{"compound": "TiCrAs", "space_group": "P-62m", "system": "(10-10) surface, 17.0 Å film", "method": "r²SCAN", "remark": "doubtful", "magnetic moment per atom [μ_B/atom]": 0.60}
{"compound": "ordered MnP₀.₂₅As₀.₇₅", "space_group": "Pm, No. 6", "method": "HSE12s", "magnetic moment per atom [μ_B/atom]": 1.70}
{"compound": "Rb₂LiDyBr₆", "space_group": "P4/mmm, No. 123", "method": "HSE", "magnetic moment per atom [μ_B/atom]": 0.50}
{"compound": "UFe₂Si₂", "space_group": "I4/mmm, No. 139", "system": "(100) surface, d_slab = 7.8 Å", "method": "DFT-LDA", "remark": "doubtful", "magnetic moment per atom [μ_B/atom]": 0.08}